| crystal | case | functional | remark | result |
|---|---|---|---|---|
| α-cristobalite SiO2(101) with a single-silanol density of 4.9 nm⁻² | band of the Si-O stretch of OH bonded to Ga and Si (one mode per cell) at the reacting site after the step O-H* + GaMe3 → O-GaMe2* + CH4, cell area 1.6 nm² | PBEsol | not checked against measurements; the product may have lower forms | IR intensity per cell with the field normal to the surface 44 km/mol |
| Si (001) (2×1 phase, H-capped elsewhere) | band of the Si-O stretch of OH bonded to Si (mixed with the bend of OH bonded to Si; motion of the slab's own bonds; the higher in wavenumber of 2 such; one mode per cell) at the reacting site after the step H2O(g) → OH* + H* (at the two atoms of one dimer (bare Si and bare Ge)), cell area 2.4 nm² | PBEsol | not checked against measurements; the product may have lower forms; rough, from few k-points | sum of the two in-plane components of the infrared intensity per cell 26 km/mol |